r2SCAN+rVV10 with HSE06 band edges run on ThK2SeS2 (C2/m) finished: p-type pinning level above the valence band edge = 0.86 eV, n-type doping limit below the CBM = -0.01 eV
r2SCAN with HSE06 band edges run on magnesium phosphide Mg3P2 (Ia-3) finished: p-type pinning level above the valence band edge = 0.79 eV, n-type doping limit below the CBM = -0.73 eV
r2SCAN with HSE06 band edges run on Ag2PO3F (C2/c) (remark: only lower bounds) finished: p-type pinning level above the valence band edge = 0.33 eV, n-type doping limit below the CBM = 0.73 eV
r2SCAN with HSE06 band edges run on monoclinic LaBO3 finished: p-type pinning level above the valence band edge = 0.98 eV, n-type doping limit below the CBM = 1.43 eV
r2SCAN with HSE06 band edges run on GeTa2O6 (Cc) finished: p-type pinning level above the valence band edge = 1.16 eV, n-type doping limit below the CBM = 1.14 eV
r2SCAN with HSE06 band edges run on B1 CaS finished: p-type pinning level above the valence band edge = -0.51 eV, n-type doping limit below the CBM = -1.36 eV
r2SCAN with HSE06 band edges run on sulvanite-type VCu3Se4 finished: p-type pinning level above the valence band edge = -0.66 eV, n-type doping limit below the CBM = 0.08 eV
r2SCAN+rVV10 with HSE06 band edges run on ordered Mg0.25Hg0.5Cd0.25Te (I-42m) finished: p-type pinning level above the valence band edge = 0.05 eV, n-type doping limit below the CBM = -0.09 eV
r2SCAN with HSE06 band edges run on high-temperature clinoenstatite (MgSiO3) (remark: only lower bounds) finished: p-type pinning level above the valence band edge = 0.94 eV, n-type doping limit below the CBM = 0.97 eV
r2SCAN+rVV10 with HSE06 band edges run on α-V2O5 finished: p-type pinning level above the valence band edge = 1.99 eV, n-type doping limit below the CBM = -0.29 eV
r2SCAN with HSE06 band edges run on yttrium copper selenide YCuSe2 (C2/m) finished: p-type pinning level above the valence band edge = 0.24 eV, n-type doping limit below the CBM = 1.12 eV
r2SCAN with HSE06 band edges run on strontium lanthanum oxide SrLa2O4 (Fd-3m) finished: p-type pinning level above the valence band edge = 1.70 eV, n-type doping limit below the CBM = 0.51 eV